Computed values

We ran HSE06 ΔSCF on r2SCAN+rVV10 geometries on a C atom (in C5HF6O2, which has no bond to the surface; bonded to 3 F and C; one of 2 alike) of reacted hexafluoroacetylacetone (enol) (split into C5HF6O2 (with no bond to the surface) and H (on N)) on (0001) surface of β-Si3N4 with NH2 and NH coverages of 6.0 and 6.0 nm⁻² (coverage 0.67 per nm²) (remark: not checked against measurements; other products may be lower) and found that its ΔBE(C 1s) vs. Hhfac(g) (C bonded to 3 F and C, heavy neighbors at 1.32, 1.34, 1.35, 1.54 Å) is -2.81 eV. When a C atom (bonded to 3 H and C) of intact adsorbed acetic acid on bare CoSi2(111), ending in a Si-Co-Si trilayer (coverage 0.91 per nm²) is calculated with r2SCAN ΔSCF on r2SCAN+rVV10 geometries (remark: not checked against measurements; at best metastable, as a reacted form is lower; the hole is probably overscreened in this small cell; a charge-transfer final state, so the main line may lie higher), the binding-energy shift ΔE_B of the C 1s level from that of C bound to 3 H and one C in gaseous AcOH after addition of the adsorbate-free surface's work function φ is -0.10 eV and the final-state contribution to the C 1s core-level shift relative to C bonded to 3 H and C in gas-phase AcOH after adding the work function of the adsorbate-free surface is -1.89 eV. When a C atom (in C4H12NSi; bonded to 2 H, N and C; one of 2 alike) of the adsorbed product of the step O-H* + SiH2(NEt2)2 → O-SiH2(NEt2)* + HNEt2 on α-cristobalite SiO2(101) with 4.9 single silanols per nm² (coverage 0.61 per nm²) is calculated with PBEsol ΔSCF on r2SCAN+rVV10 geometries (remark: not checked against measurements; the product may have lower forms), the core-level C 1s binding-energy shift (relative to C bonded to 2 H, N and C in gaseous SiH2(NEt2)2) is 0.05 eV. When a C atom (bonded to 1 C at 1.65 Å and 3 Si at 1.89 to 1.94 Å; 1.1 Å from the defect's centre; 1.3 Å into the 4H-SiC from the interface at the Si face (0001) of 4H-SiC) at a regular C-C bond with added H (charge +1; 0.2 Å into the 4H-SiC from the interface at the Si face (0001) of 4H-SiC) in a stack of SiO2 on the polar faces of 4H-SiC (model 4) is calculated with PBEsol ΔSCF on HSE06 geometries (remark: atoms' shifts narrowly missed their lab check; one small model of the interface; the passivant doesn't stay bonded at the defect), the ΔBE (C 1s, same atom, with defect minus without) is 0.60 eV, the C 1s core-level shift in the initial-state approximation, with respect to the same atom in the absence of the defect is 0.63 eV and the C 1s ΔBE, final-state part (with defect minus without, same atom) is -0.03 eV.